Simulation summary

Task: estimate the an optimally tuned hybrid result for normal spinel Mg2TiO4 (Fd-3m).
Answer: calculated E$_g$ 7.39 eV

Q: What does r2SCAN meta-GGA give for orthorhombic Fe$_2$VAl (Cmmm)?
A: The mean atomic volume is 11.4 Å3/atom.

Task: estimate the r2SCAN+rVV10 result for cubic ZrOTe (P2$_1$3).
Answer: net magnetization 0.00 μ_B/atom

Q: What does r2SCAN+rVV10 give for AcBiOTe2 (R-3m)?
A: The formation energy from the elements is -1.72 eV atom⁻¹.

Q: What does r2SCAN+rVV10 give for triclinic Ag$_2$Hg$_3$S$_4$ (P$\bar{1}$)?
A: The volumetric mass density is 7.73 g/cm^3, the energy relative to competing phases is 24 meV per atom and the E$_{coh}$ per atom is 2.49 eV atom⁻¹.

Q: What does GGA-PBE give for Ce2Ti3Ge4 (P21/c)?
A: The net magnetization is 0.00 μ_B/atom.

Q: What does r2SCAN meta-GGA give for monoclinic GaB$_2$AsO$_6$ (C2)?
A: The net magnetization is 0.00 μ_B/atom.

Q: What does r2SCANh give for tetragonal B$_2$PN (I$\bar{4}$2d)?
A: The calculated E$_g$ is 3.31 eV.

Q: What does r2SCANh give for rhombohedral NaBa$_3$NbO$_6$ (R$\bar{3}$c)?
A: The net magnetization is 0.00 μ_B/atom.

Q: What does PET-OMAD, Reuss's bound at 300 K (on a structure that the potential relaxed and DFT didn't) give for hexagonal K$_4$Zn$_3$Ga$_2$Sb$_3$ (P$\bar{6}$m2)?
A: The MLFF Reuss bound on the bulk modulus at room temperature is 20 GPa.

Q: What does r2SCAN meta-GGA give for rhombohedral KTl$_2$ScF$_6$ (R$\bar{3}$)?
A: The formation energy from the elements is -3.11 eV atom⁻¹.

Task: estimate the r2SCAN+rVV10 result for orthorhombic TlSrBr$_3$ (Pnma).
Answer: volumetric mass density 5.00 g/cm^3, energy relative to competing phases 41 meV per atom and E$_{coh}$ per atom 3.56 eV atom⁻¹

Task: estimate the r2SCAN meta-GGA result for rhombohedral TmScO$_3$ (R32).
Answer: formation energy from the elements -3.88 eV atom⁻¹

Q: What does r2SCAN meta-GGA give for cubic LiThIrSn (F$\bar{4}$3m)?
A: The mean atomic volume is 20.1 Å3/atom.

Task: estimate the GGA-PBE result for rhombohedral Na$_8$Pd$_9$Pb$_3$ (R$\bar{3}$m).
Answer: volumetric mass density 6.85 g/cm^3, energy relative to competing phases 45 meV per atom, E$_{coh}$ per atom 2.69 eV atom⁻¹ and DOS at E$_F$ 0.40 per eV per atom

Q: What does r2SCAN+rVV10 give for trigonal Eu$_3$(PO$_4$)$_2$ (P$\bar{3}$)?
A: The calculated E$_g$ is 0.53 eV.

Q: What does r2SCANh give for greenockite (CdS)?
A: The net magnetization is 0.00 μ_B/atom.

Q: What does r2SCAN+rVV10 give for BaSi2O2N2 (Cmc21)?
A: The volumetric mass density is 4.59 g/cm^3 and the E$_{coh}$ per atom is 6.23 eV atom⁻¹.

Task: estimate the r2SCAN+rVV10 result for CsYHgS3 (Cmcm).
Answer: volumetric mass density 5.11 g/cm^3, energy relative to competing phases 2 meV per atom and E$_{coh}$ per atom 4.05 eV atom⁻¹

Q: What does r2SCAN+U give for Li2Ni3IrO8 (C2/m)?
A: The mean atomic volume is 10.1 Å3/atom.

Task: estimate the r2SCAN meta-GGA result for hexagonal LuNi$_2$Al$_3$ (P6/mmm).
Answer: mean atomic volume 15.2 Å3/atom

Task: estimate the GGA-PBE result for LaN2 (C2/c).
Answer: mean atomic volume 14.8 Å3/atom

Q: What does r2SCAN+U give for FeCrF6 (Fm-3m)?
A: The highest magnetic moment on any atom is 4.11 μB, the saturation magnetization is 0.21 T and the energy advantage of parallel spin alignment over the best alternative arrangement is -5.2 meV per magnetic atom.

Q: What does r2SCAN meta-GGA give for orthorhombic LaGaOS$_2$ (Pbcm)?
A: The volumetric mass density is 5.16 g/cm^3 and the E$_{coh}$ per atom is 5.26 eV atom⁻¹.